1. ZnAu [P-6m2], on the lattice of AuAl: PBEsol (remark: doubtful) avg. Fermi velocity vF 9.624 10⁵ m/s
2. Ti2S [P-3m1], on the lattice of Zr2S: PBEsol (remark: doubtful) avg. Fermi velocity vF 1.613 10⁵ m/s, Drude plasma frequency for light polarized in the basal plane 1.525 eV
3. CuLa2Si [Pmmm]: WC (remark: doubtful) avg. Fermi velocity vF 3.231 10⁵ m/s
4. ZnCoZrSc [P4mm], +4.5% shear strain between [001] and [100]: r2SCAN avg. Fermi velocity vF 3.022 10⁵ m/s, electron spin polarization in an energy window around EF 0.21 %, elastic strain energy 7.493 meV per atom, σ_shear 3.074 GPa
5. Cu3Mo [Pmmm]: LDA avg. Fermi velocity vF 3.729 10⁵ m/s
6. PdPtNb2 [P4/mmm]: r2SCAN-L (remark: doubtful) avg. Fermi velocity vF 4.890 10⁵ m/s
7. AgV [P4/nmm]: revTPSS (remark: doubtful) avg. Fermi velocity vF 3.337 10⁵ m/s
8. Hf2ZnCd [P4/mmm]: SCAN avg. Fermi velocity vF 4.009 10⁵ m/s
9. GaNb [Cmcm], -0.5% biaxial strain in the (010) plane: rSCAN avg. Fermi velocity vF 4.622 10⁵ m/s
10. Ti2SiGe [P2/m]: vdW-DF2 (remark: doubtful) avg. Fermi velocity vF 3.004 10⁵ m/s
11. InAg2Ca [Fm-3m], on the lattice of YAg2In: r2SCAN+SOC (remark: doubtful) avg. Fermi velocity vF 8.156 10⁵ m/s
12. Ba2IrCu [R3m]: LDA (remark: doubtful) avg. Fermi velocity vF 2.971 10⁵ m/s